| compound | symmetry | case | functional | average DOS within approximately ±0.2 eV of the Fermi level [states/eV per atom] |
|---|---|---|---|---|
| Mg3IrAu2(110) surface | P4/mmm | 11.0 Å thick | MS0 | 0.408 |